Calculated properties

Crystal, Method, Remark, Result
SiI4 on tetragonal MoSi2(112) with Si termination, rev-vdW-DF2, "an adsorbate has partly split; some starts fell apart, so it may be short-lived", closest I(ads)–Si(surf) contact 2.58 Å; longest I-Si bond length in the adsorbate 3.09 Å
atomic I adsorbed on Ni/Si-terminated NiSi(010) (axes b < a < c), rev-vdW-DF2, -, closest I(ads)–Si(surf) contact 2.70 Å; closest I(ads)–Ni(surf) contact 2.78 Å